Calculated properties

Formula & Space group & Method & Rigidity modulus [GPa] & Young modulus [GPa] \\
\hline
Ba₂Ru₃O₁₀ & No. 12 & r²SCAN & 52.6 & 137 \\
AgMg2GaTe4 & I-42m & r2SCAN+rVV10 & 14 & 39 \\
Na2La2Ti3O10 & I4/mmm & r²SCAN & 67 & 173 \\
ZnGa₃Sb₄ & No. 121 & r²SCAN & 22 & 57 \\
Fe₄AlSn & No. 216 & r²SCAN & 67 & 171 \\
CaAl2Si2-type BaMg₂As₂ & - & r²SCAN & 37 & 88 \\
SrLaTe₂ & No. 164 & r²SCAN & 23 & 60 \\
Fe₁₃Ga₃ & No. 38 & r²SCAN & 63 & 166 \\
MnOs3 & P63/mmc & r²SCAN & 184 & 452 \\
Y₃CdN & No. 74 & r²SCAN & 55 & 137 \\
rhombohedral Ni₃C & - & r²SCAN & 71 & 193 \\
KSb₂Se₄ & No. 2 & r²SCAN & 8 & 21 \\
Gd3Co2Ge4 & C2/m & r²SCAN & 58 & 145 \\
CaFe₄Al₈ & No. 139 & r²SCAN & 81 & 192 \\
SrAl₂Sb₂O₇ & No. 148 & r²SCAN & 30 & 79 \\
LiAgO & No. 139 & r²SCAN & 25 & 69 \\